First-principles data

## Li4SrSe2I2 in P4/mmm
DFT-PBEsol results
E_f: -1.37 eV atom⁻¹

## Re3Co3Pt2 in P-6m2
DFT (LDA) results
E_f: -0.04 eV atom⁻¹

## barium iron tantalate in P4/mmm
revPBE results
remark: not the ground state; doubtful: it includes the strain energy of another functional's geometry
E_f: -2.54 eV atom⁻¹

## Mn3Co3GaPb in P4mm
DFT-r2SCAN results
remark: doubtful: it includes the strain energy of another functional's geometry
E_f: 0.08 eV atom⁻¹

## InGa3Se2S2 in P3m1
r2SCAN+D3(BJ) results
remark: doubtful: it includes the strain energy of another functional's geometry
E_f: -0.72 eV atom⁻¹

## SnZnO2 in P4mm
vdW-DF-C09 results
E_f: -1.37 eV atom⁻¹

## YFeCo3B in P6/mmm
DFT-PBE results
E_f: -0.33 eV atom⁻¹

## TiNbCN in P4/mmm
MS2 results
E_f: -1.03 eV atom⁻¹